Calculated properties

1. monoclinic HfO2, iron interstitial (Fe_i), in its lowest form at each charge: HSE06 (remark: the supercell may bias an open shell's anisotropy; not checked against measurements) gradient of formation energy against tensile biaxial strain, (001) plane, charge +1, p-type limit (E_F at VBM) -110 meV/%, strain coefficient of the formation energy for uniaxial stress along [100], tension positive, charge state q = +1, E_F = VBM -31 meV/%
2. α-Al2O3 (R-3c), Ca on Al's site next to Ge on Al's site, in its lowest form at each charge: DD-r²SCAN (remark: the supercell may bias an open shell's anisotropy; not checked against measurements) gradient of formation energy against tensile biaxial strain, (001) plane, charge +1, p-type limit (E_F at VBM) -319 meV/%, minimum ∂E_form/∂ε over orientations, uniaxial tension along [100] with lateral relaxation, charge state +1, Fermi level at E_v -146 meV/%, max. dE_f/dε over orientations (uniaxial stress ∥ [100], tensile ε > 0, q = +1, E_F = E_VBM) -91 meV/%
3. monoclinic Ga2O3, carbon substituting for oxygen next to calcium substituting for gallium (C_O–Ca_Ga), in its lowest form at each charge: r2SCAN (remark: the supercell may bias an open shell's anisotropy; not checked against measurements) slope of the defect formation energy versus biaxial strain in the (001) plane (tensile positive) for charge state 0 -206 meV/%, strain derivative of the defect formation energy under uniaxial tension along [100], charge state 0 -16 meV/%
4. HfZrO4 (Pc, No. 7), tantalum substituting for hafnium next to yttrium substituting for hafnium (Ta_Hf–Y_Hf), an ordered alloy, in its lowest form at each charge: HSE06 (remark: the supercell may bias an open shell's anisotropy; not checked against measurements) gradient of formation energy against tensile biaxial strain, (001) plane, charge -1, p-type limit (E_F at VBM) -79 meV/%, strain coefficient of the formation energy for uniaxial stress along [100], tension positive, charge state q = -1, E_F = VBM -3 meV/%